Calculated properties

ZnBaO2 (Cmcm, #63)
functional: M06-SX
calculated energy gap: 4.15 eV

NaGeSb (P63mc, #186)
functional: HSE06
calculated energy gap: 0.48 eV

PbSnCu4Te6 (Cm, #8)
functional: HSE06
calculated energy gap: 0.00 eV

Cd4K2RbCsAs4 (C2/m, #12), uniaxially strained by +1.2% along [001]
functional: HSE06
calculated energy gap: 0.46 eV

AlGaAsSb (Pmm2, #25)
functional: AM05
calculated energy gap: 0.25 eV

TaNi5 (P-62m), -1.5% uniaxial strain along [0001]
functional: WC
calculated energy gap: 0.00 eV

PdTa2 (P4/nmm, #129)
functional: PBEsol
calculated energy gap: 0.00 eV

Mo2NbSe2Te4 (P3m1, #156), -4.5% (0001) biaxial strain
functional: LDA
calculated energy gap: 0.00 eV